Simulation summary

With B2GP-PLYP-D3(BJ)//ωB97X-D3(BJ), we obtain for CoCl(CO)3 → CoCl(CO)2 + CO (gas phase) (remark: not checked against measurements; a ground state's spin is unsure) a bond dissociation energy at 0 K of 1.09 eV.
With r²SCAN + SOC, we obtain for body-centered tetragonal In (remark: not checked against measurements) a squared Drude plasma energy (along a) of 109 eV² and a squared Drude plasma energy (along c) of 115 eV².
Calculations on an O atom (bonded to 1 In and 3 Zn at 1.91 to 2.35 Å) in a-InGaZnO (In:Ga:Zn = 5:1:3) (defect-free, quenched sample 2) with r²SCAN with semicore states (remark: such values missed their lab check; a learned potential made the glass) yield a quadrupole coupling C_Q of ¹⁷O of -1.60 MHz.
With optB88-vdW//rev-vdW-DF2, we obtain for the surface reaction between Al(CH3)2* and WO2Cl2* giving Al(CH3)2Cl* and WO2Cl* on tungsten (110) (remark: the same calculation in rev-vdW-DF2 missed its lab check; a pose with a barely broken bond is lower; only an estimate, as no saddle converged) an activation barrier from the separately adsorbed reactants of 0.07 eV.
Calculations on the isolated neutral Cd–Sn diatomic system (lowest electronic state found, classical scattering by the repulsive part of the potential, Sn striking Cd at rest, by laboratory energy) with scalar-relativistic r²SCAN (remark: not checked against measurements) yield a nuclear stopping cross section (at 206 eV) of 558 eV Å², a nuclear stopping cross section (at 617 eV) of 1100 eV Å², a nuclear stopping cross section (at 2056 eV) of 2040 eV Å² and a nuclear stopping cross section (at 6168 eV) of 3350 eV Å².
With transition-state theory on r²SCAN+rVV10, we obtain for the reaction [C6H6N]* + Ru(tmm)(CO)3 → [C6H6N]Ru(tmm)(CO)2* + CO (Ru(tmm)(CO)3 = tricarbonyl(trimethylenemethane)ruthenium) at a full inhibitor layer of aniline (bound by aniline + OH* → C6H6N* + H2O; 4.2 per nm²), less one molecule per cell, on amorphous HfO2 with 6.7×10¹⁴ OH/cm² (1.19 nm² cell, gas at 10 Pa) (remark: not checked against measurements; from a constrained structure, not a true saddle; one patch of a glass that a learned potential made; with estimated vibrations) a log10 of the net rate per site in s⁻¹, ignoring competing reactions (150 °C) of -24.4, a log10 of the net rate per site in s⁻¹, ignoring competing reactions (250 °C) of -19.8 and a log10 of the net rate per site in s⁻¹, ignoring competing reactions (350 °C) of -16.7.
Calculations on the etch step (*Si)2SnCl2 → the surface without it + SnCl2(g) (SnCl2 leaving; once the site has reacted with 1 Cl2; Sn in place of the reacting Si atom) on (2×1)-reconstructed Si(100) surface with each dimer atom capped by a single Cl (1.18 nm² cell) with r²SCAN+rVV10 (remark: includes the strain of a crowded layer) yield a zero-point correction to the reaction energy (to the separated products) of -0.08 eV.
With PBEsol ΔSCF on r²SCAN geometries, we obtain for C on N's site next to C on Si's site in beta-Si3N4 (P63/m) (charge -1, on the N site with 3 Si at 1.73 to 1.74 Å, atom: C with 1 C at 1.37 Å and 2 N at 1.46 Å, part of the defect) (remark: such values missed their lab check) a core-level C 1s binding-energy shift (relative to C on Si's site at charge 0) of -2.76 eV.
Calculations on gaseous Si(OH)(OEt) (name: ethoxo(hydroxo)silicon) with PBE0-D3(BJ)//ωB97X-D3(BJ) (remark: not checked against measurements) yield a vertical ionization energy of 9.15 eV and an adiabatic ionization energy of 8.50 eV.
Calculations on LiTaO3 (R3c) (LiNbO3-type structure, in tension along [10-10], other stresses relaxed) with RPBE yield a true tensile stress (at 6.9% tensile strain) of 6.83 GPa, a true tensile stress (at 7.5% tensile strain) of 6.55 GPa and a true tensile stress (at 10% tensile strain) of 5.66 GPa.
With ωB97M-V//ωB97X-D3(BJ), we obtain for gaseous CdS (name: cadmium monosulfide) a Cd 5s share of the extra electron's orbital in the relaxed anion of 40 %, a S 3p share of the extra electron's orbital in the relaxed anion of 40 %, a share of the extra electron's orbital in the relaxed anion that lies outside the free atoms' occupied shells of 18 % and a root-mean-square radius of the extra electron's orbital in the relaxed anion of 2.4 Å.
Calculations on an O atom (neighbours Zn at 1.90 Å (which has 4 O), Zn at 1.95 Å (3 O), Zn at 2.00 Å (4 O), Zn at 2.09 Å (5 O); 3.51 Å from the defect) at an O vacancy (charge +1; the missing O was bonded to 2 Ga and 1 Zn; nearest metals Ga at 2.3 Å, Zn at 2.7 Å, Ga at 3.2 Å, Ga at 3.3 Å and Zn at 3.5 Å) in glassy InGaZnO4 with r2SCAN meta-GGA (remark: a learned potential made the glass; this form is never the stable one in HSE06) yield a net s spin on the atom (in its PAW sphere) of 0.005 electrons and a net p spin on the atom (in its PAW sphere) of 0.064 electrons.
Calculations on an O atom (neighbours Zn at 1.96 Å (which has 4 O), Zn at 1.99 Å (4 O), In at 2.05 Å (5 O); 3.53 Å from the defect) at an O vacancy (charge 0; the missing O was bonded to 2 In and 1 Ga; nearest metals Ga at 1.5 Å, In at 1.8 Å, Zn at 3.2 Å, In at 3.3 Å and Zn at 3.4 Å) in amorphous In-Ga-Zn oxide (In:Ga:Zn = 5:1:6) with LAK on r²SCAN geometries (remark: such values missed their lab check; a learned potential made the glass; includes a lasting rearrangement of the glass; the sign means little, as η is near 1) yield a quadrupole coupling C_Q of ¹⁷O of -3.59 MHz and a field-gradient asymmetry η of 0.97.
Calculations on a surface O atom (bonded to H and Si, and to Ti of the adsorbate; 0.1 Å above the adsorbate-free surface's top heavy atom) beside intact adsorbed Ti(OEt)4 on silanol-terminated SiO2 (α-cristobalite, (101) face) with 4.9 single ≡Si–OH sites per nm² (coverage 0.61 per nm²) with r²SCAN+rVV10 yield a bond length O-H of 0.97 Å, a bond length O-Si of 1.64 Å and a bond length O-Ti (to the adsorbate) of 2.43 Å.
Calculations on an O dopant on a P site (OP) in zinc-blende InP (F-43m) (neutral, 1 unpaired electron, 1e20 defects/cm³) with HSE06 (partly with r²SCAN force constants) + T-matrix and Boltzmann transport (remark: the same calculation in r2SCAN missed its lab check; leaves out scattering by the defect's spin or reorientation) yield a mean phonon-defect scattering rate (0.5 THz) of 0.014 ns⁻¹, a mean phonon-defect scattering rate (1 THz) of 0.34 ns⁻¹, a mean phonon-defect scattering rate (1.5 THz) of 2.9 ns⁻¹, a mean phonon-defect scattering rate (2 THz) of 20 ns⁻¹ and a mean phonon-defect scattering rate (3 THz) of 15 ns⁻¹.
With PBE0-D3(BJ)/SMD//B3LYP-D4, we obtain for Ga-As bond oxidation in an aqueous medium with H2O2 as the oxidizing agent (GaAs represented by a Ga(OH)2(H2O)-AsH2 cluster) (1 further explicit water, etchant at 1 mol/L, an alternative to the lowest path found, multistep oxidation) (remark: this method missed its lab check; rough, as a constrained structure stands in for a saddle; the metal has fewer neighbors than in many solids, so may react far more easily than its film; the metal may hold too few waters; ωB97M-V's barriers on metals are below measured ones) a Gibbs energy barrier at 25 °C (largest rise from the reactants or any minimum reached first) of 90.6 kJ/mol.
Calculations on a regular B-N bond near the interface of h-BN on monolayer MoS2 (1.8 Å into the h-BN from interface 1, total charge 0, reaction: among the atoms of B-N + H2, a step that breaks H-H and forms B-H and N-H) with r²SCAN+rVV10 + harmonic transition-state theory (remark: one path at one site in one model; a more direct path may be much lower; an end point may not be fully relaxed; may include a change elsewhere in the stack; only H's modes are counted; no tunnelling; not checked against measurements) yield a kinetic isotope effect on the forward rate, hydrogen over deuterium (at 125 °C) of 1.8, a kinetic isotope effect on the forward rate, hydrogen over deuterium (at 400 °C) of 1.9, a kinetic isotope effect on the reverse rate, hydrogen over deuterium (at 125 °C) of 4.1 and a kinetic isotope effect on the reverse rate, hydrogen over deuterium (at 400 °C) of 2.4.
Calculations on substitutional Na on the Cu site in amorphous Cu50Ta50 (mean over sites) with RPBE on r²SCAN geometries (remark: the same calculation in r2SCAN missed its lab check; a learned potential made the glass; only 1 site gave a value; sites were chosen for an easy hop of the host's atom) yield an activation energy of the vacancy hop relative to Cu's own (barrier difference less binding) of -0.56 eV.
With r2SCAN meta-GGA, we obtain for the Σ59 (7-13)[11-2] symmetric tilt grain boundary in fcc Ag (remark: not checked against measurements) a work of separation to the crystal's plain, relaxed faces of 1.63 J/m² and a work of cleaving the perfect crystal on the boundary's planes of 2.21 J/m².
With GGA-PBEsol, we obtain for P42/nmc ZrO2 containing 3.12 cation% Gd, 3.12 cation% Ga and compensating vacancies on 1.56% of O sites (stress-free, one quasi-random Zr30GdGaO63 cell) (remark: not checked against measurements) a mean optical permittivity of 5.50.
Calculations on H2 adsorbed on a full inhibitor layer of iodoethane (bound by EtI + H* → C2H5* + HI; 4.5 per nm²) on amorphous Al2O3 with 7.2×10¹⁴ OH/cm² (1.11 nm² cell) with r²SCAN+rVV10 (remark: this method missed its lab check on layers' densities and losses; one patch of a glass that a learned potential made; the slab has a lower form) yield a molecular adsorption energy (negative if bound) of -0.11 eV.
With RPBE//r²SCAN+rVV10, we obtain for the reaction SiMe3(NMe2) → C5H14NSi* + H* (by C-H scission, on the surface's metal atoms; SiMe3(NMe2) = (dimethylamino)trimethylsilane) on O-precovered Ru(0001) (θ = 0.25 ML, hcp hollows, 2×2 structure) (1.01 nm² cell) (remark: not checked against measurements) a reaction energy (from the separated reactants to the adsorbed products) of 0.86 eV.
With optB88-vdW//rev-vdW-DF2, we obtain for CH3CHCH(ads) → CH3CCH(ads) + H(ads) on the Mo(111) surface (remark: the same calculation in rev-vdW-DF2 missed its lab check) an activation barrier from the adsorbed reactant of 0.58 eV.
With LC-ωPBE-D3(BJ)/SMD//B3LYP-D4, we obtain for the aqueous cleavage of the Sn-O bond of Sn(OH)3-OSn(OH)3 (a cluster model of SnO2) by HF (2 further explicit waters, etchant at 1 mol/L, a path on which the metal first binds the new group) (remark: this method missed its lab check; the change with temperature is unreliable; the metal has fewer neighbors than in many solids, so may react far more easily than its film; the metal may hold too few waters; ωB97M-V's barriers on metals are below measured ones; forms with a further bridge, which can be much lower, were left out) a log10 of the Eyring rate per bond in s⁻¹ (80 °C, 1 mol/L of etchant) of 6.4.
Calculations on interstitial Nb (Nb_{i}) in CoSi2 (Fm-3m) with GGA-PBEsol (remark: not checked against measurements) yield a formation energy relative to that of Nb's most stable site (extreme Co-rich limit, where a native defect costs no energy) of 0.00 eV, a formation energy relative to that of Nb's most stable site (extreme Si-rich limit, where a native defect costs no energy) of 0.00 eV and a formation energy relative to that of Nb's most stable site (chemical potentials midway between their two extremes) of 0.00 eV.
Calculations on the gas-phase dissociative ionization e⁻ + Hdmae → dmae⁺ (rearranged) + H + 2 e⁻ (parent molecule: 2-dimethylaminoethanol, dmae: 2-dimethylaminoethoxyl radical) with ωB97M-V//ωB97X-D3(BJ) yield a thermochemical threshold energy at 0 K of 9.25 eV.
Calculations on the formation of the WF5⁺/NH2⁻ ion pair in electron collisions with free WF5(NH2) molecules with PBE0-D3(BJ)//ωB97X-D3(BJ) (remark: not checked against measurements) yield a thermochemical threshold energy at 0 K of 11.79 eV.
Calculations on gaseous GeH2Me (name: dihydrido(methyl)germanium) with ωB97X-D3(BJ) yield a Hirshfeld charge on the Ge atom of 0.20 e, a Hirshfeld charge on each lone H on the central Ge of -0.06 e, a Hirshfeld charge on the methyl ligand of -0.08 e, a Hirshfeld spin population on the Ge atom of 0.80, a Hirshfeld spin population on each lone H on the central Ge of 0.05 and a Hirshfeld spin population on the methyl ligand of 0.09.
Calculations on a Zn atom (neighbours O at 1.98, 2.04, 2.09 and 2.35 Å; nearest metal Zn at 2.76 Å; 1.94 Å from the defect) at an O vacancy (charge +1; the missing O was bonded to 1 In and 3 Zn; nearest metals Zn at 1.9 Å, Zn at 1.9 Å, Zn at 2.5 Å, In at 2.6 Å and In at 3.3 Å) in amorphous In-Zn-O with In:Zn = 1:3 with LAK on r²SCAN geometries (remark: not checked against measurements; a learned potential made the glass; it may ionize in a larger cell; the isotropic part lacks core polarization; this form is never the stable one in HSE06) yield an isotropic ⁶⁷Zn hyperfine coupling of 196 MHz, a principal ⁶⁷Zn hyperfine value (smallest in size) of 189 MHz, a principal ⁶⁷Zn hyperfine value (middle in size) of 190 MHz and a principal ⁶⁷Zn hyperfine value (largest in size) of 209 MHz.
Calculations on the reaction Mo((CH3)3CN)2(N(CH3)2)* → Mo((CH3)3CN)(N(CH3)2)* + (CH3)3CN* on Si-terminated tetragonal MoSi2(112) with RPBE//rev-vdW-DF2 (remark: this method puts whole depositions too far uphill) yield a reaction energy (each species adsorbed separately) of -0.83 eV.
Calculations on a missing Al atom (VAl) in wurtzite AlN (P63mc) (net spin 1 μB at charge -2 and 0 μB at charge -3, in a metastable form at charge -2) with HSE06 hybrid DFT (remark: such values missed their lab check) yield an emission width at 0 K (electron capture at charge -2) of 0.57 eV.
Calculations on a vanadium dopant on an Al site in Al7BN8 (Cm) (an ordered alloy, on the 4b site with 4 N neighbours at a mean 1.90 Å) with DD-RSH-CAM yield a distance from the V atom to its nearest neighbour, N (charge -1) of 2.04 Å, a displacement of the V atom from the lattice site (charge -1) of 0.18 Å, a distance from the V atom to its nearest neighbour, N (charge -2) of 2.03 Å, a displacement of the V atom from the lattice site (charge -2) of 0.28 Å, a distance from the V atom to its nearest neighbour, N (charge -3) of 2.10 Å and a displacement of the V atom from the lattice site (charge -3) of 0.33 Å.